Simulation summary

When a Ga atom (bonded to 3 N at 1.95 to 2.00 Å; 1.9 Å from the defect's centre; 3.5 Å into the GaN from the interface at the Ga face (0001) of GaN) at an N vacancy (charge 0; spin moment 1 μB; 4.2 Å into the GaN from the interface at the Ga face (0001) of GaN) in a stack of pseudomorphic Al0.25Ga0.75N on GaN(0001) is calculated with hybrid DFT (HSE06) (remark: one small model of the interface; the alloy is an ordered stand-in), the IAO partial charge on Ga in the ground state is 0.62 e.

We ran hybrid DFT (HSE06) on a Ga atom (bonded to 3 N at 1.91 to 1.93 Å and 1 Cl at 2.46 Å; bonded to the added Cl; 0.8 Å into the GaN from the interface at the Ga face (0001) of GaN) at a Ga dangling bond (backed by three N) with added Cl (charge 0; 0.1 Å into the amorphous SiO2 from the interface at the Ga face (0001) of GaN) in a stack of slab of GaN with SiO2-covered polar faces (remark: one small model of the interface) and found that its IAO partial charge on Ga in the ground state is 0.89 e.